Calculated properties

| Crystal | Case | Functional | Remark | Result |
|---|---|---|---|---|
| amorphous oxide with a metal composition of In:Ga:Zn = 1:2:1 | H atom (neighbours Ga at 1.58 Å (which has 3 O), Ga at 1.99 Å (3 O); nearest O at 2.66 and 2.67 Å) at an O vacancy holding one H (charge 0; as H on metal; the missing O was bonded to 2 Ga and 1 Zn; nearest metals Ga at 1.7 Å, Ga at 1.9 Å, Zn at 2.6 Å, Ga at 3.0 Å and Ga at 3.2 Å) | r²SCAN | not checked against measurements; a learned potential made the glass; it may ionize in a larger cell; this form is never the stable one in HSE06 | Fermi contact term of the ¹H hyperfine interaction 27.9 MHz; smallest-magnitude eigenvalue of the ¹H hyperfine matrix 18.4 MHz; middle eigenvalue of the ¹H hyperfine matrix (ordered by magnitude) 18.7 MHz; largest-magnitude principal value of the ¹H hyperfine tensor 46.5 MHz |
| α-cristobalite SiO$_2$(101) surface with 4.9 single silanol groups per nm² | band of the Hf-O stretch of OH bonded to Hf (mixed with the bend of OH bonded to Hf; the lower in wavenumber of 2 such; one mode per cell) at the reacting site before the step Hf-O-H* + SiMe3(NMe2) → Hf-O-SiMe3* + HNMe2 (earlier: HfCl4 binds at O-H and loses Cl as HCl, then H2O replaces the grafted group's Cl with OH, releasing HCl (three times)), in-plane cell area of 1.6 nm² | rev-vdW-DF2 | - | mean length of the bonds involved in the stretch 1.999 angstrom |